DFT results

Crystal & System & Theory & Maximum Cl–Ta–Si valence angle [°] \\
\hline
gaseous Ta(SiH3)Cl4 & name: tetrachloro(silyl)tantalum & ωB97X-D3(BJ) & 117 \\